First-principles data

indium-doped SnO2 with a dopant concentration of 10^18 cm⁻³, grown at 1000 °C with anion share 1 and a hydrogen partial pressure of 10^0 bar | VASP (PBEsol with hybrid band edges) (remark: hydrogen from H2 or its compound with the anion, whichever gives it the lower chemical potential) | acceptor depth: 0.237 eV
Be2CeIr2 [I4/mmm, tetragonal] | r2SCAN | average volume per atom: 15.5 Å^3/atom
Al4BaSr [Imm2, orthorhombic] | r2SCAN | average volume per atom: 26.3 Å^3/atom
Pd4RbSr [F-43m, cubic], (100) surface plane | r2SCAN | surface energy per unit area: 0.91 J/m²
Al8Cu4He [Pm-3m, cubic], non-spin-polarized | r2SCAN | formation energy: -0.08 eV atom⁻¹
ErPt [Pnma, orthorhombic], (210) surface plane | r2SCAN | surface energy per unit area: 1.20 J/m²
GaN: the GaN(10−10) surface with 2 N and 4 H added, structure 7d075b | Our DFT code (PBEsol) | energy relative to the starting structure: -6.70 eV
Cs2F4Sr [I4/mmm, tetragonal] | r2SCAN+rVV10 | average volume per atom: 23.4 Å^3/atom